a-Si<sub>3</sub>N<sub>4</sub> slab terminated by NH<sub>2</sub> (4.3 nm⁻²) and NH (4.3 nm⁻²), reaction [C5H7O2]* + MoO2Cl2 → Cl* + [C5H7O2]MoO2Cl at a full inhibitor layer of acetylacetone (enol) (bound by Hacac + NH2* → C5H7O2* + NH3; 3.4 per nm²), less one molecule per cell,, 1.16 nm² cell, gas at 10 Pa | transition-state theory on HSE06-D3(BJ)//r²SCAN+rVV10 (remark: not checked against measurements; its edge-sharing tetrahedra may be unusually reactive; one patch of a glass that a learned potential made; the slab has a lower form; with estimated vibrations) | log10 of the site-normalised net rate (s⁻¹) at 250 °C, parallel reactions not considered: -18.7 | log10 of the site-normalised net rate (s⁻¹) at 400 °C, parallel reactions not considered: -14.8 | log10 of the site-normalised net rate (s⁻¹) at 550 °C, parallel reactions not considered: -12.4
pristine Mo(110), reaction MoO2(acac)2 → C10H13MoO6* + H* (by C-H scission; MoO2(acac)2 = bis(acetylacetonato)dioxomolybdenum) at a full inhibitor layer of bis(dimethylamino)dimethylsilane (bound by SiMe2(NMe2)2 → SiC6H17N2* + ½ H2; 2.0 per nm²), 1.54 nm² cell, gas at 10 Pa | transition-state theory on rev-vdW-DF2//r²SCAN+rVV10 (remark: not checked against measurements; a product has no bond to the surface, and might desorb; assumes that the H is carried off; the adsorbed precursor is ionized, so this holds only at about one per cell; the inhibitors move aside, over an unknown barrier; with estimated vibrations) | log10 of the site-normalised net rate (s⁻¹) at 150 °C, parallel reactions not considered: -3.3 | log10 of the site-normalised net rate (s⁻¹) at 250 °C, parallel reactions not considered: -3.7 | log10 of the site-normalised net rate (s⁻¹) at 350 °C, parallel reactions not considered: -3.9
pristine W(110), reaction HfCp(NMe2)3 → C11H22HfN3* + H* (by C-H scission; HfCp(NMe2)3 = (cyclopentadienyl)tris(dimethylamido)hafnium) at a full inhibitor layer of diethyl sulfide (bound by Et2S → C2H5S* + C2H5*; 2.7 per nm²), less one molecule per cell,, 1.48 nm² cell, gas at 10 Pa | transition-state theory on rev-vdW-DF2//r²SCAN+rVV10 (remark: not checked against measurements; an unconfirmed saddle; assumes that the H is carried off; the inhibitors move aside, over an unknown barrier; with estimated vibrations) | log10 of the site-normalised net rate (s⁻¹) at 150 °C, parallel reactions not considered: 1.6 | log10 of the site-normalised net rate (s⁻¹) at 250 °C, parallel reactions not considered: -0.1 | log10 of the site-normalised net rate (s⁻¹) at 350 °C, parallel reactions not considered: -1.2
amorphous Al<sub>2</sub>O<sub>3</sub> surface with an OH density of 7.2 nm⁻², reaction Mo(CO)6 → Mo(CO)5* + CO at a full inhibitor layer of iodoethane (bound by EtI + H* → C2H5* + HI; 4.5 per nm²), less one molecule per cell,, 1.11 nm² cell, gas at 10 Pa | transition-state theory on HSE06-D3(BJ)//r²SCAN+rVV10 (remark: not checked against measurements; an unconfirmed saddle; one patch of a glass that a learned potential made; the separated products may be too high; the slab has a lower form; with estimated vibrations) | log10 of the site-normalised net rate (s⁻¹) at 150 °C, parallel reactions not considered: -10.2 | log10 of the site-normalised net rate (s⁻¹) at 250 °C, parallel reactions not considered: -8.4 | log10 of the site-normalised net rate (s⁻¹) at 350 °C, parallel reactions not considered: -7.1